Computed values

| Crystal | Symmetry | Case | Method | Remark | Result |
|---|---|---|---|---|---|
| CsCl-type NiMn | - | +2% uniaxial strain along [001] | PBEsol | - | density 7.974 g/cm³; mean distance to the nearest neighbour 2.487 Å; shortest distance from Mn to its first shell of neighbours 2.487 Å; longest distance from Mn to its first shell of neighbours 2.487 Å; mean transverse strain -0.908 % |
| PbMn2Cl6 | P-31m | - | vdW-DF2 | - | net moment 1.11 μB/atom |
| cubic SrTaO3 | - | +3% biaxial strain in the (110) plane | LDA (VWN) | - | density of states within about 0.2 eV of the Fermi level 0.239 states/eV per atom |
| MnCo5Ga6 | Immm, #71 | - | r2SCAN | - | computed band gap 0.00 eV |
| RbMgCrF6 | P312, #149 | - | r2SCAN | - | lowest optical phonon at the zone centre (negative if imaginary) 81.06 cm⁻¹ |
| ScTaZr6 | P-6m2, #187 | - | r2SCAN | - | computed band gap 0.00 eV |
| Co3Fe3Cu2 | Cmmm | - | PET-OMat-S (machine-learned potential) | - | shear modulus (Hill average) 66.22 GPa; Young's modulus (Hill average) 175.4 GPa; Poisson's ratio (Hill average) 0.324; longitudinal speed of sound in a polycrystal 5.450 km/s; transverse speed of sound in a polycrystal 2.779 km/s; elastic Debye temperature 411.8 K |
| NO2 | P-1 | at 3 GPa | AK13 | doubtful | hole mass (harmonic mean over directions) 2.039 m_e |
| Hf5Se4 | I4/m, #87 | - | HISS | - | density of states within about 0.2 eV of the Fermi level 0.293 states/eV per atom |
| NaScSe2 | P3m1, #156 | on the lattice of CuScSe2 | HSEsol | doubtful | mean electron mass 0.91 m_e |
| FePtPdNi | P2/m, #10 | - | EAM (force field) | - | volume 12.8 Å³/atom |
| RaPb2P2 | P-3m1 | - | HSE06 | doubtful: it includes the strain energy of another functional's geometry | energy of formation -0.31 eV/atom |
| Y5Nb2O12 | C2/m, #12 | +2% biaxial strain in the (001) plane | vdW-DF-cx | - | density of states within about 0.4 eV of the Fermi level 0.093 states/eV per atom |
| K2HgSiTe4 | I-42m, #121 | - | PBEsol | doubtful | static permittivity 12.8 |
| Ba3Ge4 | Immm | at 1.5 GPa | r2SCAN | - | longest distance from Ge to its first shell of neighbours 2.557 Å; change in volume -3.598 % |
| SrN6 | P21/m, #11 | - | r2SCAN | - | hole mass (harmonic mean over directions) 3.348 m_e; shear modulus (Hill average) 15.04 GPa; Young's modulus (Hill average) 40.69 GPa; Poisson's ratio (Hill average) 0.352; longitudinal speed of sound in a polycrystal 4.812 km/s |
| Na3TeF | Pm-3m, #221 | +1% biaxial strain in the (001) plane | LDA | - | mean electron mass 0.22 m_e |
| In2GaP2As | Imm2 | - | PET-OMat-S (machine-learned potential) | - | volume 25.5 Å³/atom |
| Ti4CrMoNi2 | P4/mmm, #123 | - | LAK | doubtful: the cells may be in different spin or electronic states, so their differences needn't come from the stated change | density of states within about 0.2 eV of the Fermi level 0.859 states/eV per atom |
| Ta3NbFe4Co4Ga4 | P-43m, #215 | +3% biaxial strain in the (111) plane | r2SCAN | - | computed band gap 0.00 eV |
| VNbO4 | P21/m, #11 | +2.25% shear strain between [001] and [100] | SCAN | - | net moment 0.33 μB/atom |
| ZnHg2S2Se | C2, #5 | - | r2SCAN+rVV10 | - | density 7.380 g/cm³; mean distance to the nearest neighbour 2.397 Å; lattice constant a 6.508 Å; lattice constant b 4.445 Å; lattice constant c 9.528 Å; β of the conventional cell 95.51 ° |
| MnNi5 | Imm2 | on the lattice of MnPd5 | PBEsol | - | density of states within about 0.4 eV of the Fermi level 1.675 states/eV per atom; spin polarisation near the Fermi level -55.14 %; largest spin moment on one atom 4.206 μB |
| Sc5Ga4 | C2/m, #12 | - | HSE06 | - | density of states within about 0.2 eV of the Fermi level 0.474 states/eV per atom |
| Ti3CrB4 | R-3m | - | r2SCAN | - | volume 10.8 Å³/atom |
| NbNi4Al | F-43m, #216 | - | PBEsol | - | bulk modulus 216 GPa |
| Hf3Co2Li3 | P-62m, #189 | on the lattice of Hf3Co2Cu3 | AM05 | - | density of states within about 0.2 eV of the Fermi level 0.732 states/eV per atom |
| BePbSn2As4 | I-4, #82 | - | PET-MAD-S 1.6 (machine-learned potential) | - | volume 27.5 Å³/atom |
| AgVO3 | C2/m, #12 | on the lattice of AgTaO3 | r2SCAN | doubtful: two programs disagree under PBEsol | reflectance at 589 nm 24.55 %; extinction coefficient at 193 nm 1.603 |
| VRu8 | I4/mmm | - | PBEsol | - | bulk modulus 324 GPa |
| ZnSnH6 | R-3 | - | rMS-RPBEl | doubtful | density of states within about 0.2 eV of the Fermi level 0.118 states/eV per atom |
| MgHgPb2As4 | I-4 | - | GAM | without LO-TO splitting | top optical phonon 244 cm-1 |